{"formula": "CuAlMo2O8", "sg": "P-1, no. 2", "xc": "r²SCAN", "formation energy from the elements [eV per atom]": -2.1}
{"formula": "Nb3WC4", "sg": "Pm-3m, no. 221", "xc": "r2SCAN+rVV10", "formation energy from the elements [eV per atom]": -0.4}
{"formula": "SrSc7In8Te16", "sg": "C2/m, no. 12", "xc": "r²SCAN", "formation energy from the elements [eV per atom]": -1.0}
{"formula": "NaGaSb2", "sg": "P2_1/c, no. 14", "xc": "r2SCAN+rVV10", "formation energy from the elements [eV per atom]": -0.3}
{"formula": "TiNbAl2", "sg": "I4/mmm, no. 139", "xc": "r²SCAN", "formation energy from the elements [eV per atom]": -0.4}
{"formula": "AgMgAlS3", "sg": "C222_1, no. 20", "xc": "HSE", "formation energy from the elements [eV per atom]": -1.1}
{"formula": "ScSbO4", "sg": "P2_12_12, no. 18", "xc": "r2SCAN+rVV10", "formation energy from the elements [eV per atom]": -2.6}
{"formula": "CsRh28Te4", "sg": "P4/mmm", "xc": "r²SCAN", "formation energy from the elements [eV per atom]": -0.1}
{"formula": "Sc2Al2C3", "sg": "R-3m", "xc": "r2SCANh", "formation energy from the elements [eV per atom]": -0.6}
{"formula": "Ba4La2Cu5TiO14", "sg": "P4/mmm, no. 123", "xc": "r²SCAN", "formation energy from the elements [eV per atom]": -2.3}
{"formula": "Cr4GaB4", "sg": "Pmmm", "xc": "r²SCAN", "formation energy from the elements [eV per atom]": -0.3}
{"formula": "ZrGe2", "sg": "P6222", "xc": "HSE", "formation energy from the elements [eV per atom]": -0.6}
{"formula": "HoNi4In", "sg": "P6_3mc, no. 186", "xc": "r²SCAN", "formation energy from the elements [eV per atom]": -0.4}
{"formula": "BiZnReO7", "sg": "P-3", "xc": "r2SCAN+rVV10", "formation energy from the elements [eV per atom]": -1.4}
{"formula": "Cs3Ti2ON3", "sg": "Pnma, no. 62", "xc": "r²SCAN", "formation energy from the elements [eV per atom]": -1.3}
{"formula": "cubic pyrochlore Tm2Ge2O7", "xc": "r²SCAN", "formation energy from the elements [eV per atom]": -2.9}
{"formula": "Lu3BiS6", "sg": "P21/m", "xc": "r2SCAN+rVV10", "formation energy from the elements [eV per atom]": -1.8}
{"formula": "MoSiO5", "sg": "P4/n, no. 85", "xc": "r2SCAN+U+rVV10", "formation energy from the elements [eV per atom]": -2.4}
{"formula": "Sr3AlO4F", "sg": "I4/mcm, no. 140", "xc": "r2SCAN+rVV10", "formation energy from the elements [eV per atom]": -3.4}
{"formula": "CuAg3Au3Ga2", "sg": "P-62m, no. 189", "xc": "r²SCAN", "formation energy from the elements [eV per atom]": -0.1}
{"formula": "Mg2Sn7Te10", "sg": "P-3m1, no. 164", "xc": "r²SCAN", "formation energy from the elements [eV per atom]": -0.4}
{"formula": "Y4AlTe3", "sg": "P2/c, no. 13", "xc": "GGA-PBEsol", "formation energy from the elements [eV per atom]": -1.1}
{"formula": "Tb2Se3", "sg": "Fddd", "xc": "r2SCAN+rVV10", "formation energy from the elements [eV per atom]": -2.2}
{"formula": "MoReN", "sg": "Pnnm", "xc": "r²SCAN", "formation energy from the elements [eV per atom]": -0.3}